ωB97M-V/SMD//B3LYP-D4 with 12 explicit outer waters gives the aqueous protolytic equilibrium [LaCl(H2O)7]²⁺ ⇄ [LaCl(OH)(H2O)6]⁺ + H⁺ (remark: this method missed its lab check; the method's mean absolute error on like measurements is 1.6 log units; a species may have a lower form) a dissociation constant (pKa, 25 °C) of 10.6 and a Δ_rG° at 25 °C of 60.5 kJ mol⁻¹.

PBE0-D3(BJ)/SMD//B3LYP-D4 with no outer waters and a literature proton hydration energy gives the acid ionization of [Cu(SO4)(H2O)5] to [Cu(SO4)(OH)(H2O)3]⁻ and H⁺ with loss of H2O in aqueous solution (ligand, in any protonation state: sulfate) (remark: the same calculation in ωB97M-V/SMD missed its lab check; the method's mean absolute error on like measurements is 4.1 log units) a dissociation constant (pKa, 25 °C) of 8.0.

r2SCAN-D4/SMD//B3LYP-D4 with no outer waters and a literature proton hydration energy predicts that the aqueous equilibrium C8H5O4⁻ ⇌ C8H4O4²⁻ + H⁺ (ligand, in any protonation state: phthalate) (remark: the same calculation in ωB97M-V/SMD missed its lab check; the method's mean absolute error on like measurements is 3.4 log units) has a dissociation constant (pKa, 25 °C) of 7.1.

ωB97M-V/SMD//B3LYP-D4 with no outer waters and a literature proton hydration energy gives the aqueous protolytic equilibrium [Zn(C2H3N3)(H2O)5]²⁺ ⇄ [Zn(C2H2N3)(H2O)5]⁺ + H⁺ (ligand, in any protonation state: 1,2,4-triazole) (remark: this method missed its lab check; the method's mean absolute error on like measurements is 4.1 log units) a dissociation constant (pKa, 25 °C) of 6.1 and a Δ_rG° at 25 °C of 34.8 kJ mol⁻¹.

ωB97M-V/SMD//B3LYP-D4 with no outer waters and a literature proton hydration energy gives the aqueous equilibrium C6H6NO2⁺ ⇌ C6H5NO2 + H⁺ (ligand, in any protonation state: picolinate) (remark: this method missed its lab check; the method's mean absolute error on like measurements is 3.0 log units) a dissociation constant (pKa, 25 °C) of -1.9 and a Δ_rG° at 25 °C of -10.8 kJ mol⁻¹.

r2SCAN-D4/SMD//B3LYP-D4 with 12 explicit outer waters predicts that the aqueous equilibrium C10H14N2O8²⁻ ⇌ C10H13N2O8³⁻ + H⁺ (ligand, in any protonation state: ethylenediaminetetraacetate) (remark: the method's mean absolute error on like measurements is 2.0 log units) has a dissociation constant (pKa, 25 °C) of 9.4.

ωB97M-V/SMD//B3LYP-D4 with 12 explicit outer waters predicts that the acid dissociation [Ag(HSO4)(H2O)3] ⇌ [Ag(SO4)(H2O)3]⁻ + H⁺ in water (ligand, in any protonation state: sulfate) (remark: this method missed its lab check; the method's mean absolute error on like measurements is 1.6 log units) has a dissociation constant (pKa, 25 °C) of 1.5 and a Δ_rG° at 25 °C of 8.6 kJ mol⁻¹.

ωB97M-V/SMD//B3LYP-D4 with 12 explicit outer waters plus a DLPNO-CCSD(T) correction found without them predicts that the aqueous equilibrium [Ga(NH3)(H2O)5]³⁺ ⇌ [Ga(NH3)(OH)(H2O)4]²⁺ + H⁺ (remark: the same calculation in ωB97M-V/SMD missed its lab check; the method's mean absolute error on like measurements is 1.9 log units) has a dissociation constant (pKa, 25 °C) of 2.1.

ωB97M-V/SMD//B3LYP-D4 with no outer waters and a literature proton hydration energy gives the acid ionization of [Cu(C2O4)(H2O)4] to [Cu(C2O4)(OH)(H2O)2]⁻ and H⁺ with loss of H2O in aqueous solution (ligand, in any protonation state: oxalate) (remark: this method missed its lab check; the method's mean absolute error on like measurements is 4.1 log units) a dissociation constant (pKa, 25 °C) of 6.9 and a Δ_rG° at 25 °C of 39.3 kJ mol⁻¹.

r2SCAN-D4/SMD//B3LYP-D4 with 12 explicit outer waters gives the aqueous protolytic equilibrium [CrF(H2O)5]²⁺ ⇄ [CrF(OH)(H2O)4]⁺ + H⁺ (remark: the same calculation in ωB97M-V/SMD missed its lab check; the method's mean absolute error on like measurements is 2.6 log units) a dissociation constant (pKa, 25 °C) of 1.1.

ωB97M-V/C-PCM//B3LYP-D4 with no outer waters and a literature proton hydration energy predicts that the formation of neutral [VO(OH)2(H2O)2] plus H2O and H⁺ from the [VO(OH)(H2O)4]⁺ cation in water (remark: the same calculation in ωB97M-V/SMD missed its lab check) has a dissociation constant (pKa, 25 °C) of -0.6.

LC-ωPBE-D3(BJ)/SMD//B3LYP-D4 with no outer waters and a literature proton hydration energy gives the aqueous protolytic equilibrium [RuO(H2O)5]²⁺ ⇄ [Ru(OH)3(H2O)3]⁺ + H⁺ (remark: the same calculation in ωB97M-V/SMD missed its lab check; the method's mean absolute error on like measurements is 4.1 log units) a dissociation constant (pKa, 25 °C) of -1.9.

PBE0-D3(BJ)/SMD//B3LYP-D4 with no outer waters and a literature proton hydration energy gives the aqueous equilibrium [Mo(NH3)(H2O)5]³⁺ ⇌ [Mo(NH3)(OH)(H2O)4]²⁺ + H⁺ (remark: the same calculation in ωB97M-V/SMD missed its lab check; the method's mean absolute error on like measurements is 4.1 log units) a dissociation constant (pKa, 25 °C) of 0.4.

PBE0-D3(BJ)/SMD//B3LYP-D4 with no outer waters and a literature proton hydration energy gives the acid dissociation [Ni(C6H6O7)(H2O)3] ⇌ [Ni(C6H5O7)(H2O)3]⁻ + H⁺ in water (ligand, in any protonation state: citrate) (remark: the same calculation in ωB97M-V/SMD missed its lab check; the method's mean absolute error on like measurements is 4.1 log units) a dissociation constant (pKa, 25 °C) of 4.3.

r2SCAN-D4/SMD//B3LYP-D4 with 12 explicit outer waters predicts that the acid dissociation [Sn(HO2)(OH)3(H2O)2] ⇌ [Sn(HO2)(OH)4(H2O)]⁻ + H⁺ in water (ligand, in any protonation state: peroxide) (remark: the same calculation in ωB97M-V/SMD missed its lab check; the method's mean absolute error on like measurements is 2.6 log units) has a dissociation constant (pKa, 25 °C) of 2.6.

ωB97M-V/SMD//B3LYP-D4 with 12 explicit outer waters predicts that the aqueous protolytic equilibrium [Al(C2HO4)(H2O)4]²⁺ ⇄ [Al(C2O4)(H2O)4]⁺ + H⁺ (ligand, in any protonation state: oxalate) (remark: this method missed its lab check; the method's mean absolute error on like measurements is 1.6 log units) has a dissociation constant (pKa, 25 °C) of -6.4 and a Δ_rG° at 25 °C of -36.4 kJ mol⁻¹.

PBE0-D3(BJ)/SMD//B3LYP-D4 with no outer waters and a literature proton hydration energy predicts that the acid dissociation [TaO(C2H4NO2)(OH)2(H2O)] ⇌ [TaO(C2H4NO2)(OH)3]⁻ + H⁺ in water (ligand, in any protonation state: glycinate) (remark: the same calculation in ωB97M-V/SMD missed its lab check; the method's mean absolute error on like measurements is 4.1 log units) has a dissociation constant (pKa, 25 °C) of 7.2.

LC-ωPBE-D3(BJ)/SMD//B3LYP-D4 with no outer waters and a literature proton hydration energy predicts that the formation of neutral [Ga(C6H5O7)(H2O)3] plus H2O and H⁺ from the [Ga(C6H6O7)(H2O)4]⁺ cation in water (ligand, in any protonation state: citrate) (remark: the same calculation in ωB97M-V/SMD missed its lab check; the method's mean absolute error on like measurements is 4.1 log units) has a dissociation constant (pKa, 25 °C) of -0.7.

ωB97M-V/C-PCM//B3LYP-D4 with no outer waters and a literature proton hydration energy gives the dissociation equilibrium [Cu(NH3)3(H2O)2]²⁺ ⇄ H⁺ + [Cu(NH3)3(OH)]⁺ + H2O in aqueous medium (remark: the same calculation in ωB97M-V/SMD missed its lab check) a dissociation constant (pKa, 25 °C) of 6.5.

PBE0-D3(BJ)/SMD//B3LYP-D4 with no outer waters and a literature proton hydration energy predicts that the aqueous-phase reaction H2CO3 = HCO3⁻ + H⁺ (ligand, in any protonation state: carbonate) (remark: the same calculation in ωB97M-V/SMD missed its lab check; the method's mean absolute error on like measurements is 3.8 log units) has a dissociation constant (pKa, 25 °C) of 4.4.

ωB97M-V/SMD//B3LYP-D4 with no outer waters and a literature proton hydration energy gives the aqueous-phase reaction H4P2O7 = H3P2O7⁻ + H⁺ (ligand, in any protonation state: pyrophosphate) (remark: this method missed its lab check; the method's mean absolute error on like measurements is 3.0 log units) a dissociation constant (pKa, 25 °C) of -3.7 and a Δ_rG° at 25 °C of -20.8 kJ mol⁻¹.

ωB97M-V/SMD//B3LYP-D4 with 12 explicit outer waters gives [Co(C6H5O2)(H2O)4]⁺(aq) = [Co(C6H4O2)(H2O)4](aq) + H⁺(aq) (ligand, in any protonation state: catecholate) (remark: this method missed its lab check; the method's mean absolute error on like measurements is 1.6 log units) a dissociation constant (pKa, 25 °C) of 4.8 and a Δ_rG° at 25 °C of 27.2 kJ mol⁻¹.

ωB97M-V/SMD//B3LYP-D4 with 12 explicit outer waters predicts that the formation of neutral [Cu(C6H4O2)(H2O)2] plus H2O and H⁺ from the [Cu(C6H5O2)(H2O)3]⁺ cation in water (ligand, in any protonation state: catecholate) (remark: this method missed its lab check; the method's mean absolute error on like measurements is 1.6 log units; a structure keeps a stray imaginary mode; a ligand is largely a radical, so the oxidation state is only formal) has a dissociation constant (pKa, 25 °C) of 6.7 and a Δ_rG° at 25 °C of 38.3 kJ mol⁻¹.

ωB97M-V/SMD//B3LYP-D4 with 12 explicit outer waters plus a DLPNO-CCSD(T) correction found without them gives the acid dissociation [Ti(C2H4NO2)(OH)3(H2O)] ⇌ [TiO(C2H4NO2)(OH)2(H2O)]⁻ + H⁺ in water (ligand, in any protonation state: glycinate) (remark: the same calculation in ωB97M-V/SMD missed its lab check; the method's mean absolute error on like measurements is 1.9 log units) a dissociation constant (pKa, 25 °C) of 2.9.